Simulation summary

Task: estimate the GW (G0W0@PBE) result for cubic Na3SbSe4 (I-43m) (+2% biaxial strain in the (001) plane).
Answer: calculated minimum direct band gap 2.106 eV

Q: What does TPSS give for Sr2ZrTiO6 (I4/m) (at 3 GPa)?
A: The calculated minimum direct band gap is 3.040 eV.

Task: estimate the revPBE result for RuIn3 (P42/mnm) (-3% uniaxial strain along [001]).
Answer: calculated minimum direct band gap 0.619 eV

Q: What does DFT-r2SCAN give for InSbNi2O6 (R3, rhombohedral) (+1% biaxial strain in the (0001) plane)?
A: The calculated minimum direct band gap is 1.124 eV.